transition-state theory on r2SCAN+rVV10 (no better than guessing on published processes) run on bare TiN(100) versus amorphous SiO2 with 4.1 OH per nm², initial uptake of MoOF4 after the inhibitor acetic acid (100 Pa; a layer with a one-molecule gap in each cell wherever it stays), precursor at 10 Pa (remark: this method missed its lab check on sticking probabilities; first steps on ideal surfaces, not a film's selectivity; one patch of a glass that a learned potential made; the limits are for a further step that takes 1 s or no time; the slab has a lower form; this approach missed its lab check on selectivity; uptake on TiN(100) is rough) finished: lower limit of lg(r_TiN(100)/r_SiO2) at 250 °C = 0.3, upper bound on log10(r_TiN(100)/r_SiO2) at 250 °C = 5.1